* polar orthorhombic (Pca21) HfO2 with Y on 6.25% of the cation sites and compensating vacancies on 1.56% of the O sites, (001) film at +3% biaxial strain, one quasi-random Hf30Y2O63 cell, single domain, axis 1 the long one and 3 along the polarization as counted from fluorite: r2SCAN+rVV10 (remark: not checked against measurements) elastic modulus C11 123 GPa, elastic modulus C22 337 GPa, elastic modulus C33 328 GPa, elastic modulus C23 91 GPa, elastic modulus C13 29 GPa, elastic modulus C12 16 GPa
* uncovered (0001) face of ruthenium, Cl atom (bonded to 3 Ru of the surface) of the adsorbed product of the step TiCl4 → TiCl3* + Cl*, at a coverage of 0.99/nm²: PBEsol ΔSCF on r2SCAN+rVV10 geometries (remark: not checked against measurements; the product may have lower forms) Cl 2p3/2 XPS chemical shift referenced to Cl bonded to Ti in the free TiCl4 molecule after addition of the adsorbate-free surface's work function -1.81 eV
* the reaction CH2NH2* → CH2NH* + H* on Si-terminated TaSi2(10-12): rev-vdW-DF2 N-H bond length in the transition state (breaking bond) 1.60 angstrom, ν‡ (magnitude of the imaginary frequency, fixed slab) 1159 cm-1, q_Bader(ads) at the TS -1.14 e, ZPE difference between transition state and initial state -0.24 eV
* InGaZnO4 (P2/m), H–F complex (H_i–F_i), Ga and Zn ordered in rows, charge +1, spin 1/2, about C1 symmetry, nucleus: O with 1 Ga at 1.91 Å and 2 Zn at 2.01 to 2.02 Å, with the most spin: DFT-HSE06 (remark: a lower, rearranged state exists) isotropic ¹⁷O hyperfine constant A_iso -59.5 MHz, ¹⁷O anisotropic hfi parameter (A∥ − a)/2 -95.3 MHz, electric quadrupole interaction constant eQV_zz/h of O-17 -8.33 MHz, asymmetry parameter of the electric-field-gradient (EFG) tensor 0.20, Voronoi spin population of the atom 0.591 electrons, s-orbital spin population in the atom's PAW sphere 0.012 electrons
* XeF2 adsorbed on α-cristobalite SiO2(101) with 2.4 OSiMe3 and 2.4 OH per nm², coverage 0.61 per nm², reacted: split into Xe (unbound), F (on Si) and CH3F (with CH3 from the surface, unbound), 2 Xe-F bonds opened: ωB97M-V//r2SCAN+rVV10 (remark: not checked against measurements; one of several forms of this termination; other products may be lower) reaction energy for chemisorption from the gas, with reaction at the surface (negative = exothermic) -5.82 eV
* sinoite (Si2N2O), H–P complex (H_i–P_Si), charge 0, C1 symmetry, local vibrational mode: the 2nd highest of 4, a bend or wag of H across its bond to P: RPBE at r2SCAN's lattice mode frequency (harmonic) 1370 cm-1
* tungsten on the indium site with added hydrogen near the interface of a-Al2O3 on a-In3GaZn2O8, d_int = 2.5 Å (in a-In3GaZn2O8, from interface #1): DFT-HSE06 (remark: one site in one model; this method missed its lab check) Fermi-contact term A_iso for W-183, atom of highest spin density, q = +1 -80.3 MHz
* elementary step AlH(CH3)2F* + TiF3* → Ti(CH3)F3* + AlH(CH3)F* on the Al-terminated (110) surface of γ-TiAl: RPBE//rev-vdW-DF2 (remark: may include the slab's own magnetism; the barrier may be too low, as DFT didn't follow the whole path) transition-state energy relative to the separately adsorbed reactants 0.88 eV
* aqueous cleavage of the Sn-O bond of Sn(OH)3-OIn(OH)2(H2O) (a cluster model of an oxide of In, Ga, Zn or Sn, such as IGZO or ITO) by OH⁻, hydrolysis reaction, 3 additional explicit waters, etchant concentration 1 mol/L: ωB97M-V/C-PCM//B3LYP-D4 (remark: this method missed its lab check; includes the metal's uptake of water; the metal may hold too few waters; forms with a further bridge, which can be much lower, were left out) ΔGRC relative to isolated reactants (T = 25 °C) -152.7 kJ mol⁻¹, free energy change from the separate reactants to the Sn-O bond-breaking transition state at 25 °C -104.4 kJ mol⁻¹, ΔG(separated reactants → product complex) at 25 °C -104.6 kJ mol⁻¹
* CaSi (Cmcm), off-center Cl on Ca's site: r2SCAN + defect scattering theory (remark: not checked against measurements) direction-averaged residual resistivity per atomic percent in the dilute limit 67.3 μΩ cm per at.%, specific residual resistivity along the a axis (dilute limit) 67.5 μΩ cm per at.%, b-axis residual resistivity per atomic percent in the dilute limit 94.0 μΩ cm per at.%, dilute-limit defect resistivity per at.% for current along c 40.3 μΩ cm per at.%
* an O vacancy with added NH near the interface of amorphous SiO2 on amorphous InGaZnO4, 6.4 Å into the amorphous InGaZnO4 from interface 1: DFT-HSE06 (remark: one site in one model; the passivant doesn't stay bonded at the defect; this method missed its lab check) Fermi-contact term A_iso for N-14, atom of highest spin density, q = +3 35.9 MHz
* Sb in place of one Al atom 4.0 Å below the Al-terminated Al3Ta(110) surface: rev-vdW-DF2 signed vertical distance of Sb above the clean slab's top atoms -3.93 angstrom, distance of Sb from the ideal lattice position 0.04 angstrom, nearest Sb–Ta separation 2.72 angstrom, nearest Sb–Al separation 2.93 angstrom, Sb Bader charge -0.94 e, greatest distance moved by a host atom 0.10 angstrom
* Ta atom dissolved interstitially in amorphous Ti42Si8N50, geometry-optimized from the largest cavities, site average: DFT-r2SCAN (remark: not checked against measurements; a learned potential made the glass) solution energy relative to bulk Ta -0.18 eV
* ferroelectric Pca2_1 HfO2(001) film sandwiched between Ag(111) electrodes under short-circuit conditions, MFM stack with abrupt interfaces, single-domain FE of 8 cation layers, FCC silver strained to the FE lattice, P counted from nonpolar cubic fluorite: LDA on r2SCAN+rVV10 geometries (remark: the same calculation in r2SCAN+rVV10 missed its lab check; includes any change in the interface's bonding) n-type Schottky barrier for P away from the electrode relative to P toward it 0.39 eV
* gaseous GeMeF3, name: trifluoro(methyl)germane: r2SCAN-D4//ωB97X-D3(BJ) (remark: not checked against measurements) IE_v 12.52 eV, adiabatic ionization energy 11.65 eV, adiabatic electron affinity (EA_a) 0.53 eV, VDE of the anion 2.67 eV
* adsorbate-free (100) surface of Si0.5Ge0.5 with p(2×2)-ordered tilted dimers, C atom (in C2H5; bonded to 3 H and C) of reacted AlEt3 (split into C4H10Al (on Ge) and C2H5 (on Si)), at a coverage of 0.82/nm²: r2SCAN on r2SCAN+rVV10 geometries (remark: one random arrangement of the alloy; other products may be lower) ground-state q_Bader(C) -0.01 e, Bader charge on C in the core-hole state, including the charge of the hole -1.12 e, Bader electron gain ΔN of the adsorbate in response to core ionization (overestimates the transferred charge) 0.18
* amorphous In-Ga-Zn oxide (In:Ga:Zn = 4:1:1), In atom (with a share of the trapped electrons; neighbours O at 2.12, 2.16, 2.22 and 2.35 Å; nearest metal In at 2.86 Å; 1.89 Å from the defect) at an O vacancy (charge 0; the missing O was bonded to 3 In; nearest metals In at 1.5 Å, In at 1.9 Å, In at 2.9 Å, In at 3.5 Å and In at 3.7 Å): LAK ΔSCF on r2SCAN geometries (remark: not checked against measurements; a learned potential made the glass; the structure isn't a minimum in HSE06) ΔEB(In 3d) with respect to the pristine-film In average -0.19 eV
* cleavage of Ir(CO)3* into Ir(CO)2* and CO* on IrSi(011) terminated by Si (axis convention b < a < c): r2SCAN+rVV10//rev-vdW-DF2 (remark: the same calculation in rev-vdW-DF2 missed its lab check) activation barrier relative to the adsorbed reactant 0.66 eV
* SiF4 adsorbed on fluorinated rutile TiO2(110), with 5.2 terminal F and 5.2 bridging F per nm², coverage 0.87 per nm², intact: rev-vdW-DF2//r2SCAN+rVV10 (remark: not checked against measurements; depends on the slab's thickness; the surface is metastable, as it has a lower form) binding energy to the surface (negative if bound) -0.19 eV
* gaseous CaH2⁺, doublet, rearranged, cation of: calcium dihydride: ωB97X-D3(BJ) harmonic frequency ω_1 (of 3 modes, lowest first) 281 cm-1, harmonic frequency ω_2 (of 3 modes, lowest first) 448 cm-1, harmonic frequency ω_3 (of 3 modes, lowest first) 4334 cm-1
* P42/nmc tetragonal ZrO2 containing 6.25% titanium on the metal sites, 0% biaxial strain relative to the polar phase's (111) plane, lowest-energy orientation for this phase, one Zr30Ti2O64 SQS cell: DFT (LDA) (remark: not checked against measurements) smallest of the three pseudocubic lattice parameters 5.025 angstrom, pseudocubic lattice parameter bpc, with apc ≤ bpc ≤ cpc 5.037 angstrom, length of the longest pseudocubic cell edge 5.117 angstrom
* gas-phase reaction SiH3(NMe2) → SiH3 + NMe2: a collision-limit estimate on ωB97M-V//PBE0-D3(BJ) (remark: not checked against measurements) upper limit of log10 k∞ (k∞ in s⁻¹) at 200 °C -22.9, upper limit of log10 k∞ (k∞ in s⁻¹) at 300 °C -15.7, upper limit of log10 k∞ (k∞ in s⁻¹) at 400 °C -10.6
* Mo(110) with half a monolayer of O adsorbed at three-fold hollows in a (2×1) pattern, surface Mo atom (bonded to O and 10 Mo, and to 2 O of the adsorbate; 1.1 Å below the adsorbate-free surface's top heavy atom; Mo-O 2.23 Å, Mo-Mo 2.60 to 3.22 Å, Mo-adsorbate O 2.13 to 2.23 Å) beside reacted hexafluoroacetylacetone (enol) (split into C5HF6O2 (on Mo) and H (on O)), at a coverage of 0.89/nm²: r2SCAN on r2SCAN+rVV10 geometries (remark: other products may be lower) ground-state q_Bader(Mo) 0.64 e, Bader charge on Mo in the core-hole state, including the charge of the hole 0.21 e
* AlN, H–vacancy complex (H_i–V_Al), charge 0, spin 1, about Cs symmetry, nucleus: Al with 4 N at 1.83 to 1.92 Å, 3.15 Å from the atom with the most spin, mean of 2 alike: r2SCAN on HSE06 geometries quadrupole coupling constant CQ(²⁷Al) -5.77 MHz, Voronoi spin population of the atom -0.002 electrons